Simulation summary

compound, space group, case, method, result
BiSb2GaSe6, Cm, "two-dimensional (2D) nanosheet, 1L", rVV10, cleaving energy 0.40 J m-2
BaZn2Al, R-3m, "neutral Zn-on-Al antisite, 32-atom cell", r2SCAN, "avg. 1NN radial relaxation around the defect (+ outward, − inward) -0.046 Å; largest host-atom relaxation distance 0.072 Å"